Simulation summary

Q: What does r²SCAN+rVV10 give for NaIrH2Cl8 (space group C2/m)?
A: The cohesive energy per atom with spin-orbit coupling (SOC) is 2.77 eV/atom.